Calculated properties

Cu3Al [Pmmn] (0.2 at.% excess Al, with the a axis shorter than b) was studied in r2SCAN + dilute-defect thermodynamics (remark: this method missed its lab check on diffusion in compounds; a lower path may exist), where its Q$_{eff}$ ∥ b (300 °C, Al antisite-vacancy pair, formation + migration) equals 1.74 eV and its Q$_{eff}$ for b-axis diffusion via divacancies at 300 °C, E$_{f}$ + E$_{m}$ equals 3.53 eV. Within r2SCAN + dilute-defect thermodynamics, tetragonal zirconium trialuminide [I4/mmm, tetragonal] (tetragonal D0_23, Al excess of 0.2 at.%) (remark: this method missed its lab check on diffusion in compounds; a lower path may exist) is found to have an E$_{a}$ = E$_{f}$ + E$_{m}$ for diffusion in the ab plane mediated by Al antisite-vacancy pairs at 300 °C, effective value of 3.41 eV and a total effective activation energy for diffusion perpendicular to the c axis by vacancy pairs (divacancies) at 300 °C, formation plus migration of 4.24 eV.